Computed values

According to r2SCAN, LuCo (#221) has a net magnetization of 0.00 μB/atom.